Computed values

Q: What does rev-vdW-DF2 give for trigonal Se1 Te3 W2 (P3m1) (P3m1 order with 7% unlike pairs)?
A: The V/N is 24.2 Å³ per atom.

Q: What does r²SCAN give for Ba2BiTaO6 (I4/m) (+2.4% uniaxial strain along [001], other dimensions held)?
A: The strain-induced change in total energy is 7.259 meV/atom and the uniaxial stress σ (positive in tension) is 5.870 GPa.